Calculated properties

Task: estimate the TPSS result for MnCoS2 (space group R-3m) (+1% uniaxial strain along [0001]).
Answer: density of states N(E) averaged over approximately EF ± 0.2 eV 0.568 states/eV per atom, Fermi-surface average of vF 4.164 10⁵ m/s, spin polarization near EF -5.84 % and maximum local spin moment 3.948 μB